DFT results

crystal, case, functional, remark, energy change on ligand uptake [eV]
α-AlF3(01-12) carrying one AlF3 adspecies, "reaction Al(SCH3)2* + F* + CH3SH(g) → Al(SCH3)3* + HF(g) at the added Al atom (originally bonded to 5 F), surface unit cell of 1.92 nm²", RPBE//r²SCAN+rVV10, not checked against measurements, 0.95
"amorphous-phase HfO2, θ(F) = 6.7 nm⁻²", "reaction Hf* + F* + SiBr4(g) → HfBr* + SiFBr3(g) at a top Hf atom (originally bonded to 5 F and 1 O), surface unit cell of 1.19 nm²", r²SCAN+rVV10, "not checked against measurements; one patch of a glass that a learned potential made; the surface is metastable, as it has a lower form", -0.39
β-ZrF4(100) + 1 ZrF4 unit, "reaction Zr* + F* + HCl(g) → ZrCl* + HF(g) at the added Zr atom (originally bonded to 6 F), surface unit cell of 1.54 nm²", HSE06-D3(BJ)//r²SCAN+rVV10, not checked against measurements, 0.20
NiCl2(10-14) with one added NiCl2 unit, "reaction Ni* + Cl* + Hacac(g) → Ni(acac)* + HCl(g) at the added Ni atom (originally bonded to 4 Cl), 1.44 nm² cell", RPBE//r²SCAN+rVV10, not checked against measurements; its electronic state is in doubt, -0.07
fluorinated α-phase Al2O3(0001) with 10.2 F per square nanometre, "reaction Al(C2H5)* + F* + Zn(C2H5)2(g) → Al(C2H5)2* + ZnF(C2H5)(g) at a top Al atom (originally bonded to 3 F and 3 O), for a reconstructed variant of the surface, lateral cell area 1.37 nm²", HSE06-D3(BJ)//r²SCAN+rVV10, "not checked against measurements; a state may be metastable; the starting site has a lower form; the surface has many rebuilt forms, and lower ones may exist", 1.65
HfF4(100), "reaction Hf* + F* + Si(CH3)3(OCH3)(g) → Hf(OCH3)* + SiF(CH3)3(g) at a top Hf atom (originally bonded to 6 F), 1.52 nm² cell", r²SCAN+rVV10, not checked against measurements, -0.59
HfF4(100) with one added HfF4 unit, "reaction Hf(CH3)2* + F* + CH4(g) → Hf(CH3)3* + HF(g) at the added Hf atom (originally bonded to 6 F), 1.52 nm² cell", ωB97M-V//r²SCAN+rVV10, not checked against measurements, 2.77
MgCl2 (10-14), "reaction Mg(PMe3)* + PMe3(g) → Mg(PMe3)2* at a top Mg atom (originally bonded to 5 Cl), surface unit cell of 1.56 nm²", rev-vdW-DF2//r²SCAN+rVV10, not checked against measurements; a state may be metastable, -0.20
InF3 (01-12), "reaction InBr* + F* + SiBr4(g) → InBr2* + SiFBr3(g) at a top In atom (originally bonded to 6 F), surface unit cell of 1.17 nm²", ωB97M-V//r²SCAN+rVV10, not checked against measurements; a state may be metastable, -0.61
"surface-fluorinated wurtzite ZnO(10-10), θ(F) = 11.9 nm⁻²", "reaction Zn(OCH3)* + F* + Si(CH3)3(OCH3)(g) → Zn(OCH3)2* + SiF(CH3)3(g) at a top Zn atom (originally bonded to 4 F and 1 O), surface unit cell of 1.34 nm²", RPBE//r²SCAN+rVV10, "not checked against measurements; the surface is metastable, as it has a lower form", 0.06
LaF3 (0001), "reaction La* + F* + Hhfac(g) → La(hfac)* + HF(g) at a top La atom (originally bonded to 9 F), surface unit cell of 1.33 nm²", ωB97M-V//r²SCAN+rVV10, not checked against measurements, -0.43
fluorinated (-111) facet of m-HfO2 carrying 18.3 F per square nanometre, "reaction HfCl* + F* + SiCl4(g) → HfCl2* + SiFCl3(g) at a top Hf atom (originally bonded to already come out onto the surface, 6.3 Å from its site, and has 6 F), for a reconstructed variant of the surface, lateral cell area 1.31 nm²", ωB97M-V//r²SCAN+rVV10, "not checked against measurements; the surface has many rebuilt forms, and lower ones may exist; the surface is metastable, as it has a lower form", -0.29
"fluorinated (010)-oriented beta-phase Ga2O3, fluorine areal density 11.6×10¹⁴ cm⁻²", "reaction Ga(tfac)* + F* + Htfac(g) → Ga(tfac)2* + HF(g) (tfac = trifluoroacetylacetonate) at a top Ga atom (originally bonded to 3 F and 2 O), surface unit cell of 1.37 nm²", ωB97M-V//r²SCAN+rVV10, "not checked against measurements; a state may be metastable; the surface is metastable, as it has a lower form", 0.15
YF3 (010), "reaction Y(acac)* + F* + Sn(acac)2(g) → Y(acac)2* + SnF(acac)(g) at a top Y atom (originally bonded to 8 F), surface unit cell of 1.66 nm²", HSE06-D3(BJ)//r²SCAN+rVV10, not checked against measurements; a state may be metastable, -0.20